Simulation summary

- a-InGaZnO (In:Ga:Zn = 4:1:1), O vacancy (charge +1): r²SCAN (remark: not checked against measurements; a learned potential made the glass; such forms are almost never the stable ones; most sites may ionize in a larger cell; some sites aren't minima in HSE06) total In, Ga and H hyperfine broadening of the ESR signal (1σ), average of 12 sites 232.6 mT, total In, Ga and H hyperfine broadening of the ESR signal (1σ), lowest of 12 sites 46.1 mT, total In, Ga and H hyperfine broadening of the ESR signal (1σ), highest of 12 sites 637.1 mT, 1σ scatter over 12 sites in the square root of the second central moment of the full ESR spectrum from In, Ga and H hyperfine splittings 160.2 mT
- inward diffusion of C at the Mo(111) surface, 1.9 C atoms/nm², from its most stable site up to 2.15 Å deep to that 2.15 to 4.3 Å deep: RPBE on rescaled rev-vdW-DF2 geometries (remark: the same calculation in rev-vdW-DF2 missed its lab check) Ea (overall, without ZPE) 1.66 eV
- bare Si(100) in the p(2×2) buckled-dimer reconstruction, F atom (bonded to Si of the surface; one of 3 alike) of reacted ClF3 (split into Cl (on Si) and 3 × F (on Si)), adsorbed at a surface density of 0.85 × 10¹⁴ per cm²: HSE06 ΔSCF on r²SCAN+rVV10 geometries (remark: not checked against measurements; other products may be lower) F 1s core-level shift vs. the mean of the 3 F atoms bonded to Cl in gas-phase ClF3 -2.71 eV
- a-InGaZnO (In:Ga:Zn = 1:2:1), O atom (bonded to 1 Ga and 2 Zn at 1.82 to 1.93 Å) (the lower in coupling of 2 such), no defects, quench #6: r²SCAN with semicore states (remark: such values missed their lab check; a learned potential made the glass) C_Q(¹⁷O) 4.83 MHz
- aluminium nitride (AlN), point defect Co(i), [defect] = 1×10²⁰ cm⁻³, q = -1, ignoring scattering from mobile carriers: r²SCAN + T-matrix and Boltzmann transport (remark: this method missed its lab check on dopants that give free carriers; the defect's scattering is probably a little low) average phonon-defect scattering rate at 2 THz due to force-constant changes only 0.21 ns⁻¹, average phonon-defect scattering rate at 3 THz due to force-constant changes only 1.2 ns⁻¹, average phonon-defect scattering rate at 4 THz due to force-constant changes only 4.5 ns⁻¹, average phonon-defect scattering rate at 6 THz due to force-constant changes only 45 ns⁻¹, average phonon-defect scattering rate at 8 THz due to force-constant changes only 160 ns⁻¹, average phonon-defect scattering rate at 12 THz due to force-constant changes only 190 ns⁻¹
- 4H-carborundum, (P(C) + Va(C)) complex, hk configuration on the C sublattice, M = 1 μB (q = +2) and 0 μB (q = +1), metastable geometry in the +2 charge state: HISS (remark: from an extrapolated curve; such barriers missed their lab check, and real ones can be far lower) classical barrier to electron trapping by the defect in charge state +2, from configuration-coordinate curves 2.16 eV
- interstitial H near the interface of Al2O3 on 4H-SiC(0001), 3.8 Å into the amorphous Al2O3 from interface 2, the C face, (000-1), of 4H-SiC against Al2O3, bonded to 2 O at charge +1, bonded to 1 O at charge -1: HSE (remark: one site in one model; involves a charge that breaks a bond of the interface's own; the H stays a proton, with its electrons on the stack's own atoms) spin-only total magnetic moment of the supercell, charge state -1 0.00 μB, shortest interatomic distance from the H atom to a bonded neighbour, O, charge state -1 0.988 angstrom, q_IAO(H), charge state -1 0.38 e
- amorphous In-Ga-Zn oxide (In:Ga:Zn = 1:3:2), O atom (neighbours Ga at 1.85 Å (which has 4 O), Zn at 1.99 Å (4 O), In at 2.10 Å (5 O); 2.66 Å from the defect) at an O vacancy (charge 0; the missing O was bonded to 1 In, 1 Ga and 2 Zn; nearest metals Ga at 1.5 Å, Zn at 1.5 Å, Zn at 2.3 Å, In at 2.7 Å and Ga at 3.4 Å): r²SCAN with a full core hole (remark: such values missed their lab check; a learned potential made the glass) O K-edge NEXAFS onset shift referenced to the same atom without the defect 0.16 eV, change in oxygen K-edge X-ray absorption centroid energy from that of the same atom without the defect -0.09 eV
- Ta_Ga-substituted α-Ga2O3 (R-3c) at an Ta fraction of 1.56% on the Ga site, 6.5×10²⁰ cm⁻³, q = 0 dopants in a periodic supercell, undoped-host r2SCAN lattice parameters, 1 site symmetry, scalar-relativistic: r²SCAN (remark: not checked against measurements; another form is close in energy, and other methods may prefer it) EF − EC (undoped host with the same number of electrons in jellium) 0.885 eV
- amorphous InGaZnO4 of low density (5.53 g/cm³), O atom (neighbours Ga at 1.76 Å (which has 4 O), Ga at 1.79 Å (4 O)), defect-free, quenched sample 5, 1 eV broadening, energy scale calibrated to ZnO's measured peak: LAK with a full core hole on r²SCAN geometries (remark: such values missed their lab check; a learned potential made the glass) O K-edge XANES onset energy at σ = 0.25 Mb 531.25 eV, normalized first moment of the O K-edge XAS spectrum over 528–548 eV 538.26 eV, O K-edge XANES peak energy (peak 1 of 2) 534.4 eV, photon energy of O K-edge absorption peak 2 of 2 543.8 eV
- substitutional Al on the Ti site in amorphous Ti42C17N41, averaged over the different sites: r²SCAN (remark: not checked against measurements; a learned potential made the glass; only 2 sites gave a value; sites were chosen for an easy hop of the host's atom) impurity–vacancy binding energy with a neighboring V_Ti (positive values mean attraction) 0.20 eV, ΔQ relative to Ti self-diffusion (ΔEm − Eb, vacancy mechanism, Eb > 0 for attraction) -0.54 eV
- H-Ge(111) surface with each top Ge atom singly terminated, etch step (*Ge)SiF3 + HF(g) → *GeH + SiF4(g) (HF breaking the last Si-Ge back bond), 1.25 nm² surface cell: transition-state theory on HSE06-D3(BJ)//r²SCAN+rVV10 (remark: r2SCAN+rVV10 missed its lab check on barriers) log₁₀[r(1 Torr, 25 °C)/s⁻¹] for reaction from the gas phase (r per free site) -19.6, log₁₀[r(1 Torr, 250 °C)/s⁻¹] for reaction from the gas phase (r per free site) -10.1, log₁₀[r(1 Torr, 600 °C)/s⁻¹] for reaction from the gas phase (r per free site) -5.0, log10 of the forward rate constant (s⁻¹) at 25 °C, starting from the adsorbed reactant -13.3, log10 of the forward rate constant (s⁻¹) at 250 °C, starting from the adsorbed reactant -2.7
- an extra Ar atom in amorphous Ta36Si14N50, in one cell, at the highest saddle of the easiest endless path, with nearby atoms N 2.45, N 2.46, Ta 2.52, N 2.54, N 2.56, Ta 2.58, Ta 2.64, Ta 3.09 Å away: r²SCAN (remark: a learned potential made the glass; no mode is imaginary here, as the unstable one also moves the host) lowest of the three normal-mode frequencies of argon in a rigid host 166 cm^-1, middle of the three Ar normal-mode frequencies in a rigid host 287 cm^-1, ω_max of the three Ar vibrational modes in the frozen-host approximation 316 cm^-1
- bare Ni(111) surface, ordered monolayer of the alkyne C10H18 (R-C≡CH → RCC* + ½ H2, R = octyl), grafting density 4.81 molecules/nm², 1 per simulation cell: optB88-vdW on rev-vdW-DF2 geometries (remark: not checked against measurements; uncertain by about 0.2 μB) adsorbate-induced shift in the spin moment of the FM slab -1.4 μB per molecule
- strontium difluoride (SrF2) (Fm-3m), cubic fluorite phase, [110] tensile loading, zero lateral and shear stresses: HSE06 on r²SCAN geometries (remark: the same calculation in r2SCAN missed its lab check; in r2SCAN an instability sets in before the peak) ideal tensile strength (ITS) estimate at the critical strain from r2SCAN 10.2 GPa
- a single W adatom on Cu(100) with Ta in a quarter of its top layer: r²SCAN+rVV10 (remark: this method missed its lab check on metal adatoms; a lower site may have been missed; the added element's arrangement is assumed; one such structure, met by chance) E_ads relative to the isolated atom, incorporated or surface-restructured configuration -7.604 eV
- near-interface O interstitial in SiO2/Si(111), on the a-SiO2 side, 6.2 Å from interface 1, bonds to Si: 2 at charge 0, 2 at charge -2: HSE (remark: one site in one model; the defect moves or rebonds away from this site) spin-only total magnetic moment of the supercell, charge state 0 0.00 μB, shortest interatomic distance from the O atom to a bonded neighbour, Si, charge state 0 1.592 angstrom, q_IAO(O), charge state 0 -0.92 e
- H2 adsorbed on Al-terminated Al3Ta(110) precovered with 15.8 Ta per nm², 1.4 nm² cell: RPBE//rev-vdW-DF2 (remark: the same calculation in rev-vdW-DF2 missed its lab check on clean surfaces; an adsorbed state may be short-lived; it may split as it lands) energy of adsorption (negative = exothermic) -0.21 eV
- BN (F-43m), interstitial As, charge +3: PBEsol (partly with r²SCAN force constants) + T-matrix (remark: not checked against measurements; the defect's scattering is probably a little low; a charged defect's resonance can depend on the cell's size) lowest phonon scattering resonance frequency (sharp or broad) from phase-shift analysis 7.7 THz
- bare (0001) surface of β-Si3N4, etch step PF3(g) → F (on 1 Si) + PF2 (on 1 N and 1 Si) (PF3 breaking its P-F bond), 1.50 nm² surface cell: r²SCAN+rVV10 (remark: the saddle covers only a later part of the step; the surface is metastable, as it has a lower form) dipole change Δμ per cell along the outward surface normal (TS minus starting surface) -0.15 e Å
- F⁻-mediated splitting of GaCl2(H2O)-OGa(OH)2(H2O) (Ga2O3 model cluster) at its Ga–O bond under aqueous conditions, 3 additional explicit water molecules, 1 M etchant, pathway in which the metal first binds the incoming group: ωB97M-V/SMD//B3LYP-D4 (remark: this method missed its lab check; the change with temperature is unreliable; the metal has fewer neighbors than in many solids, so may react far more easily than its film; the metal may hold too few waters; ωB97M-V's barriers on metals are below measured ones; forms with a further bridge, which can be much lower, were left out) Gibbs energy of activation at 80 °C taken as the largest increase from the reactants or any preceding minimum 29.1 kJ mol⁻¹, common logarithm of the transition-state theory (TST) rate per bond per second in 1 molar etchant at 80 °C 8.6
- monoclinic HfO2 (P21/c), In on Hf's site next to N on O's site, charge +3, spin 1/2, on the O site with 3 Hf at a mean 2.08 Å, about C1 symmetry, nucleus: Hf with 6 O at 2.06 to 2.16 Å and 1 N at 2.43 Å, 2.43 Å from the atom with the most spin: HSE (remark: the isotropic part lacks core polarization) principal component of A(¹⁷⁷Hf) with the smallest absolute value -7.60 MHz, ¹⁷⁷Hf HFC principal value Aii (second largest in magnitude) -7.82 MHz, ¹⁷⁷Hf A-tensor eigenvalue of largest magnitude -10.1 MHz
- clean Ir(111) surface, gain peak (mostly the scissor of CH2 bonded to C and Ir) in the infrared difference spectrum (after less before, reacting groups only, field normal to the surface, 20 cm-1 line width) of the step ZnEt* → Zn* + Et* (earlier: ZnEt2 dissociates at its bond to Et), cell area 1.0 nm²: r²SCAN+rVV10 (remark: not checked against measurements; noisy force constants; the product may have lower forms) IR intensity increase ΔI per cell, as one line of the same peak height 1.7 km/mol
- HBr/TiO2(110) (rutile, 5.2 molecules nm⁻² adsorbed on the clean surface), 1.15 nm² surface cell: r²SCAN+rVV10 (remark: a rebuilt layer, which a real surface needn't reach; sensitive to the slab's thickness) vacuum-referenced VBM of the slab's upper half -6.92 eV, LUMO energy of the top half of the slab with respect to the vacuum level -5.63 eV